r2SCAN-D4//ωB97X-D3(BJ) gives the gas-phase dissociative ionization e⁻ + AlH2(PH3) → AlH(PH3)⁺ + H + 2 e⁻ (remark: not checked against measurements) an Eth (thermochemical, 0 K) of 9.39 eV.
B2GP-PLYP-D3(BJ)//ωB97X-D3(BJ) predicts that the gas-phase dissociative ionization e⁻ + Si(NH2)(NMe2) → Si(NH2)⁺ + NMe2 + 2 e⁻ (remark: not checked against measurements) has an Eth (thermochemical, 0 K) of 10.53 eV.
PBE0-D3(BJ)//ωB97X-D3(BJ) gives the gas-phase ion-pair process e⁻ + Ru(CO)4(PF3) → Ru(CO)4⁺ + PF3⁻ + e⁻ (remark: not checked against measurements) an Eth (thermochemical, 0 K) of 9.19 eV.
PBE0-D3(BJ)//ωB97X-D3(BJ) predicts that the gas-phase dissociative electron attachment e⁻ + MoCp2(OMe)2 → MoCp2(OMe) + OCH3⁻ (remark: not checked against measurements) has an Eth (thermochemical, 0 K) of 0.82 eV.
B2GP-PLYP-D3(BJ)//ωB97X-D3(BJ) predicts that the gas-phase dissociative electron attachment e⁻ + tmeda → (CH3)2NCH2CH2N(CH2)CH3⁻ + H (parent molecule: tetramethylethylenediamine) (remark: not checked against measurements) has an Eth (thermochemical, 0 K) of 4.00 eV.
ωB97M-V//ωB97X-D3(BJ) predicts that the gas-phase ion-pair formation e⁻ + Ir(acac)(CO) → Ir(acac)⁻ + CO⁺ + e⁻ (acac: acetylacetonato) (remark: not checked against measurements; a ground state's spin is unsure) has an Eth (thermochemical, 0 K) of 16.39 eV.
ωB97M-V//ωB97X-D3(BJ) gives the gas-phase electron-impact dissociative ionization Si3Cl8 + e⁻ → SiCl3SiCl2SiCl2⁺ (rearranged) + Cl + 2e⁻ (parent molecule: octachlorotrisilane) (remark: not checked against measurements) an Eth (thermochemical, 0 K) of 11.47 eV.
ωB97M-V//ωB97X-D3(BJ) predicts that NH2⁻ formation from WCl2(NH2) by gas-phase DEA with loss of neutral WCl2 (remark: not checked against measurements; a ground state's spin is unsure) has an Eth (thermochemical, 0 K) of 3.62 eV.
PBE0-D3(BJ)//ωB97X-D3(BJ) predicts that the gas-phase dissociative electron attachment e⁻ + HfCl3(OiPr) → HfCl2(OiPr)⁻ + Cl (remark: not checked against measurements) has an Eth (thermochemical, 0 K) of 4.44 eV.
B2GP-PLYP-D3(BJ)//ωB97X-D3(BJ) predicts that electron-impact production of H⁺ from gaseous WH with neutral W and 2 free electrons in the final state (remark: not checked against measurements; a ground state's spin is unsure) has an Eth (thermochemical, 0 K) of 16.43 eV.
r2SCAN-D4//ωB97X-D3(BJ) gives the gas-phase dissociative ionization e⁻ + CF3CO → CF3C⁺ (rearranged) + O + 2 e⁻ (parent molecule: trifluoroacetyl radical) (remark: not checked against measurements) an Eth (thermochemical, 0 K) of 16.51 eV.
r2SCAN-D4//ωB97X-D3(BJ) gives the gas-phase dissociative ionization e⁻ + Pt(MeCp)Me2 → Pt(MeCp)Me + CH3⁺ + 2 e⁻ (remark: not checked against measurements; a ground state's spin is unsure) an Eth (thermochemical, 0 K) of 12.61 eV.